With HSE06 with spin-orbit coupling, we obtain for CdIn2SnAs4 in I-42m an overall single-axis fraction of the VBM spin texture (HSE06) of 52 %, a CB-edge spin splitting Δc from HSE06 of 0.000 meV, a coefficient of the k-linear term in the conduction-band-edge spin splitting calculated with HSE06 of 0.00 eV Å, a Rashba-like share of the spin pattern at the bottom of the conduction band (HSE06 hybrid functional) of 0.00 %, a valley splitting energy at the top of the valence band with the HSE06 hybrid functional of 0.000 meV and a direct–fundamental bandgap difference ΔEg in HSE06 with SOC of 0.00 eV.

Calculations on monoclinic Cu₂HgSnTeS₃ in Cm with HSE06 with spin-orbit coupling yield an overall single-axis fraction of the VBM spin texture (HSE06) of 91 %, a CB-edge spin splitting Δc from HSE06 of 12 meV, a coefficient of the k-linear term in the conduction-band-edge spin splitting calculated with HSE06 of 0.87 eV Å, a Rashba-like share of the spin pattern at the bottom of the conduction band (HSE06 hybrid functional) of 98 %, a single-axis share of the spin texture at the conduction band minimum in HSE06 of 64 % and an overall single-axis fraction of the CBM spin texture (HSE06) of 63 %.

Calculations on Al2SbAs in I-42d with HSE06 with spin-orbit coupling yield an overall single-axis fraction of the VBM spin texture (HSE06) of 51 %, a CB-edge spin splitting Δc from HSE06 of 0.000 meV, a coefficient of the k-linear term in the conduction-band-edge spin splitting calculated with HSE06 of 0.01 eV Å, a Rashba-like share of the spin pattern at the bottom of the conduction band (HSE06 hybrid functional) of 0.00 %, a valley splitting energy at the top of the valence band with the HSE06 hybrid functional of 0.000 meV and a direct–fundamental bandgap difference ΔEg in HSE06 with SOC of 0.00 eV.